First-principles data

When a complex of S substituting for O and Nb substituting for Hf (SO–NbHf) in m-HfO₂ (charge -1, spin 1, on the O site with 3 Hf at a mean 2.08 Å, about C1 symmetry, nucleus: O with 3 Hf at 2.12 to 2.23 Å and 1 Nb at 2.17 Å, 2.17 Å from the atom with the most spin) is calculated with r²SCAN on HSE06 geometries (remark: the sign means little, as η is near 1), the quadrupole coupling eQVzz/h of ¹⁷O is -0.60 MHz.